Simulation summary

With r2SCAN+SOC, we obtain for CaGe₂P₂ (R3̄m, #166) a density of electronic states g(E) within roughly 0.4 eV on either side of the Fermi level of 0.099 states/eV per atom. With HSE06, we obtain for a neutral Ge vacancy in W3MoGe2Si6 (C2/m) (36-atom cell) a density of electronic states g(E) within roughly 0.4 eV on either side of the Fermi level of 0.250 states/eV per atom. With HSE12s, we obtain for iridium on the ruthenium site in Ga₂ZnRuSc₄ (R3̄m, #166) (1 out of 4) a density of electronic states g(E) within roughly 0.4 eV on either side of the Fermi level of 0.357 states/eV per atom. With r2SCAN, we obtain for a neutral Ti vacancy (next to 8 Ir, 2 Nb and 2 Ti) in Ti5NbIr6 (Immm) (24-atom cell) a density of electronic states g(E) within roughly 0.4 eV on either side of the Fermi level of 0.621 states/eV per atom. Calculations on Ag12AlSn3 (P4/mmm) with PBEsol (remark: doubtful) yield a density of electronic states g(E) within roughly 0.4 eV on either side of the Fermi level of 0.271 states/eV per atom. Calculations on SnGeTe3 (Ima2) with r2SCAN yield a density of electronic states g(E) within roughly 0.4 eV on either side of the Fermi level of 0.263 states/eV per atom. Calculations on gold on the silver site in AgRh₂Ba₄ (I4̄2d, #122) (1 out of 4) with HSE06 yield a density of electronic states g(E) within roughly 0.4 eV on either side of the Fermi level of 0.408 states/eV per atom. Calculations on PtPd₃P₂Te₆ (P3̄m1, #164) with r2SCAN+D3(BJ)-ATM yield a density of electronic states g(E) within roughly 0.4 eV on either side of the Fermi level of 0.364 states/eV per atom and an excess enthalpy over a mechanical mixture of P3̄m1 Pd₂PTe₃ and P3̄m1 Pt₂PTe₃ of 7.290 meV atom⁻¹. Calculations on aluminum on the cobalt site in SnCoY (Pnma, #62) (1 out of 8) with PBEsol yield a density of electronic states g(E) within roughly 0.4 eV on either side of the Fermi level of 0.819 states/eV per atom. With r2SCAN+SOC, we obtain for indium on the aluminum site in AlZnAg₂Te₄ (I4̄, #82) (1 out of 4) a density of electronic states g(E) within roughly 0.4 eV on either side of the Fermi level of 0.468 states/eV per atom. With MS0, we obtain for Hf3ZrSe7Te (P3m1) a density of electronic states g(E) within roughly 0.4 eV on either side of the Fermi level of 0.167 states/eV per atom. Calculations on In₆Ag₃Ni (P3m1, #156) with WC yield a density of electronic states g(E) within roughly 0.4 eV on either side of the Fermi level of 0.356 states/eV per atom. Calculations on the neutral rhodium vacancy in InCoRhTi (I4̄m2, #119) (supercell of 32 atoms) with PBEsol yield a density of electronic states g(E) within roughly 0.4 eV on either side of the Fermi level of 0.613 states/eV per atom, a spin polarization around the Fermi energy of -0.02 %, a net magnetic moment of the simulation cell (spin only) of 0.507 μB and a maximum site-projected spin moment of 0.964 μB. With r2SCAN, we obtain for Hf4SiN3 (P63/mmc) a density of electronic states g(E) within roughly 0.4 eV on either side of the Fermi level of 0.355 states/eV per atom. Calculations on TiNb2TaC4 (P4/mmm) with r2SCAN+SOC yield a density of electronic states g(E) within roughly 0.4 eV on either side of the Fermi level of 0.338 states/eV per atom. Calculations on the neutral hydrogen interstitial in Cu₂AgPd₃ (P4/mmm, #123) (supercell of 24 atoms) with HISS yield a density of electronic states g(E) within roughly 0.4 eV on either side of the Fermi level of 0.185 states/eV per atom. Calculations on silicon on the aluminum site in A15 AlMo₃ (1 out of 8) with LDA yield a density of electronic states g(E) within roughly 0.4 eV on either side of the Fermi level of 0.458 states/eV per atom. With HSE06, we obtain for AlAg (I4mm, #107) a density of electronic states g(E) within roughly 0.4 eV on either side of the Fermi level of 0.317 states/eV per atom. Calculations on Co₃CeB₂ (P6/mmm, #191) with HISS yield a density of electronic states g(E) within roughly 0.4 eV on either side of the Fermi level of 0.306 states/eV per atom. Calculations on nickel on the cobalt site in CoPtO₂ delafossite (x_Ni = 25%) with HSE06 (remark: doubtful) yield a density of electronic states g(E) within roughly 0.4 eV on either side of the Fermi level of 0.206 states/eV per atom. With r2SCAN+rVV10, we obtain for the neutral yttrium vacancy in Ni₄YAs₂ (P4₂/mnm, #136) (supercell of 28 atoms) a density of electronic states g(E) within roughly 0.4 eV on either side of the Fermi level of 0.778 states/eV per atom. With HSE06, we obtain for Si substituting for C (site 3 of 3) in Zr8C4O (P-4m2) (1 in 8) a density of electronic states g(E) within roughly 0.4 eV on either side of the Fermi level of 0.391 states/eV per atom. With r2SCAN, we obtain for TiMnFe4 (F-43m) (remark: doubtful) a density of electronic states g(E) within roughly 0.4 eV on either side of the Fermi level of 0.676 states/eV per atom, a spin polarization around the Fermi energy of -6.50 % and a maximum site-projected spin moment of 3.643 μB. With r2SCAN, we obtain for a neutral Mn-on-Cu antisite (4-fold site) in Mn3Cu3Se8 (R-3m) (28-atom cell) a density of electronic states g(E) within roughly 0.4 eV on either side of the Fermi level of 0.455 states/eV per atom, a spin polarization around the Fermi energy of 52.58 %, a net magnetic moment of the simulation cell (spin only) of 22.9 μB and a maximum site-projected spin moment of 4.077 μB.